Simulation summary

RPBE predicts that a single Co adatom on Ni-substituted Cu(100) (Ni in 1/4 of the top layer) (remark: the same calculation in r2SCAN+rVV10 missed its lab check on metal adatoms; the added element's arrangement is assumed) has an adatom adsorption energy, E_ads = E(slab+atom) − E(slab) − E(atom) of -2.869 eV.

ωB97M(2)//PBE0-D3(BJ) gives the gas-phase reaction Hacac → CH3CCC(CH3)O + H2O (Hacac: acetylacetone (enol)) (remark: not checked against measurements) a reaction enthalpy at 298 K of 177.9 kJ/mol.

r2SCAN+rVV10 gives the removal of one surface atom as AlCl3(g) on rearranged form of amorphous Al2O3 with OH, after replacing 3.6 OH per nm² by Cl (1.11 nm² cell) (remark: not checked against measurements; a rebuilt layer, which a real surface needn't reach; an upper bound; one patch of a glass that a learned potential made) a removal energy at the easiest site found, with any ligands taken from the surface of 5.34 eV.

r2SCAN+rVV10 predicts that Ru_5 cluster on the clean m-ZrO2(-111) surface (lowest flat-lying form) has a shortest Ru-Ru distance in the cluster of 2.25 Å, a shortest distance to a surface O atom of 2.01 Å, a q_B(cluster) of 0.40 e, a total Hirshfeld spin moment of the cluster of 3.9 Bohr magnetons and a cluster–support adhesion energy, E_adh (gas-phase cluster fixed in the adsorbed geometry as reference, positive for binding) of 7.56 eV.

HSE06 (partly with r2SCAN force constants) + T-matrix and Boltzmann transport gives the Al interstitial in cubic diamond (carbon) (charge -1, no free-carrier scattering) (remark: the same calculation in r2SCAN missed its lab check on dopants that give free carriers; from a small supercell, whose images affect the defect strongly) a κ_L at 300 K with 1 × 10¹⁷ defects/cm³ of 2590 W m⁻¹ K⁻¹, a lattice thermal conductivity κ_L (300 K, 1e18 defects/cm³) of 2350 W m⁻¹ K⁻¹, a lattice heat conductivity for 1 × 10¹⁹ defects per cubic centimeter at 300 K of 1450 W m⁻¹ K⁻¹ and a 300 K lattice thermal conductivity at a defect density of 1E20 cm-3 of 569 W m⁻¹ K⁻¹.

scalar-relativistic r2SCAN predicts that an isolated system of one neutral helium atom and one neutral krypton atom (lowest electronic state found, the interaction energy over the bare nuclei's repulsion) (remark: this method missed its lab check on noble gases' repulsion below 80 eV) has a screening function φ(1.3 Å) of 0.0128, a screening function φ(1.4 Å) of 0.0101, a screening function φ(1.5 Å) of 0.00787, a screening function φ(1.6 Å) of 0.00605, a screening function φ(1.8 Å) of 0.00348 and a screening function φ(2 Å) of 0.00193.

DFT-r2SCAN predicts that an O atom (bonded to 3 In and 1 Zn; 3.88 Å from the defect) at an O vacancy holding one H (charge +1; as H on metal; the missing O was bonded to 4 In; nearest metals In at 1.9 Å, In at 2.3 Å, In at 2.3 Å, In at 2.4 Å and In at 3.8 Å) in amorphous In-Ga-Zn oxide (In:Ga:Zn = 5:1:6) (remark: such values missed their lab check; a learned potential made the glass) has a C_Q(¹⁷O) of -0.55 MHz and a quadrupole asymmetry parameter η of 0.86.

r2SCAN+rVV10//rev-vdW-DF2 predicts that the reaction Mo(N(CH3)2)2* → Mo(CH3NCH2)(N(CH3)2)* + H* on Si-terminated tetragonal MoSi2(112) (remark: this method puts whole depositions too far uphill) has an energy of reaction with all species adsorbed separately of 0.10 eV.